Computed values

We ran r2SCAN on ordered ZrNi2In0.5Al0.5 [P-3m1] and found that its density of states at the Fermi level is 0.64 per eV per atom.

When InPtY [P-62m] is calculated with r2SCAN, the density of states at the Fermi level is 0.82 per eV per atom.

We ran r2SCAN on RuMnAs [P-62m] and found that its density of states at the Fermi level is 0.20 per eV per atom.

When LaMg2Ir [Cmcm] is calculated with r2SCAN, the density of states at the Fermi level is 0.70 per eV per atom.

We ran r2SCAN+rVV10 on Ag2K2CsCl7 [I4/mmm] and found that its density of states at the Fermi level is 0.19 per eV per atom.

We ran r2SCAN on Co2Rh3Ir3 [Immm] and found that its density of states at the Fermi level is 0.96 per eV per atom.

When Ni2Ag3O4 [P63/mmc] is calculated with r2SCAN, the density of states at the Fermi level is 0.43 per eV per atom.

We ran r2SCAN on Sc6SiTe5 [C2/m] and found that its density of states at the Fermi level is 0.62 per eV per atom.

When Zr3GeB [Cmcm] is calculated with r2SCAN, the density of states at the Fermi level is 0.63 per eV per atom.

We ran r2SCAN on RuMo5V6 [Immm] and found that its density of states at the Fermi level is 0.55 per eV per atom.

We ran r2SCAN on Au2PdSr [R-3m] and found that its density of states at the Fermi level is 0.30 per eV per atom.

When MnWAs2 [Pmn21] is calculated with r2SCAN, the density of states at the Fermi level is 0.27 per eV per atom.

When Ga3Sr2Ge [Fmmm] is calculated with r2SCAN, the density of states at the Fermi level is 0.22 per eV per atom.

When Ca2Pd3Bi [R-3m] is calculated with r2SCAN, the density of states at the Fermi level is 0.38 per eV per atom.

We ran r2SCAN on In12CuLa4 [Im-3m] and found that its density of states at the Fermi level is 0.42 per eV per atom.

When Ta3Ti3N [Fd-3m] is calculated with r2SCAN, the density of states at the Fermi level is 0.95 per eV per atom.